Simulation summary

Task: estimate the r2SCAN+U result for rhombohedral Fe7RuO12 (R3).
Answer: density 5.56 g/cm³, energy relative to competing phases 40 meV per atom and DOS at the Fermi level 0.21 per eV per atom

Task: estimate the r2SCAN meta-GGA result for triclinic Ti2Nb3C (P-1).
Answer: density 6.87 g/cm³, energy relative to competing phases 94 meV per atom, E_coh per atom 6.33 eV/atom and DOS at the Fermi level 0.84 per eV per atom

Q: What does r2SCAN+U give for monoclinic BaCo2GeO6 (C2/m)?
A: The density is 5.41 g/cm³ and the energy relative to competing phases is -7 meV per atom.

Task: estimate the r2SCAN+rVV10 result for monoclinic ordered Hg0.4Zn0.6O (P21).
Answer: density 8.56 g/cm³, energy relative to competing phases 21 meV per atom and E_coh per atom 3.24 eV/atom

Task: estimate the r2SCAN meta-GGA result for orthorhombic Ca3LaAlAs4 (Pbam).
Answer: density 4.12 g/cm³, energy relative to competing phases 31 meV per atom and E_coh per atom 4.17 eV/atom

Q: What does r2SCAN meta-GGA give for monoclinic Ba2NiRuTe6 (P21)?
A: The density is 6.24 g/cm³, the energy relative to competing phases is 76 meV per atom, the E_coh per atom is 3.82 eV/atom and the DOS at the Fermi level is 0.22 per eV per atom.

Q: What does r2SCAN+rVV10 give for monoclinic YBiIn2O6 (P21/m)?
A: The density is 7.85 g/cm³, the energy relative to competing phases is 39 meV per atom and the E_coh per atom is 5.17 eV/atom.

Q: What does r2SCAN meta-GGA give for Tb2FeNiC2 (P42/mcm)?
A: The density is 8.13 g/cm³.

Q: What does r2SCAN+U give for tetragonal SrAcFeReO6 (P4/mmm)?
A: The density is 8.50 g/cm³ and the energy relative to competing phases is 71 meV per atom.

Task: estimate the r2SCAN+rVV10 result for monoclinic Fe3Sb2 (C2/m).
Answer: density 7.86 g/cm³, energy relative to competing phases 229 meV per atom, E_coh per atom 3.84 eV/atom and DOS at the Fermi level 0.54 per eV per atom

Q: What does r2SCAN meta-GGA give for rhombohedral HfTaN3 (R3c)?
A: The density is 11.09 g/cm³, the energy relative to competing phases is 39 meV per atom and the E_coh per atom is 7.25 eV/atom.

Q: What does r2SCAN meta-GGA give for tetragonal Mg2MnNi4Al (I4/mmm)?
A: The density is 5.98 g/cm³, the E_coh per atom is 3.89 eV/atom and the DOS at the Fermi level is 0.426 per eV per atom.

Task: estimate the r2SCAN meta-GGA result for PdSc2O4 (Pbcn).
Answer: density 5.17 g/cm³, energy relative to competing phases 156 meV per atom and E_coh per atom 6.13 eV/atom

Q: What does r2SCAN+rVV10 give for monoclinic Sn3S5 (P21/m)?
A: The density is 4.49 g/cm³, the energy relative to competing phases is 10 meV per atom and the E_coh per atom is 3.73 eV/atom.

Q: What does r2SCAN+rVV10 give for rhombohedral CoNi2P2 (R-3m)?
A: The density is 6.57 g/cm³, the E_coh per atom is 4.79 eV/atom and the DOS at the Fermi level is 0.593 per eV per atom.

Q: What does r2SCAN meta-GGA give for tetragonal ordered Sc0.2In0.8N (I4/m)?
A: The density is 7.69 g/cm³, the energy relative to competing phases is 165 meV per atom and the E_coh per atom is 4.11 eV/atom.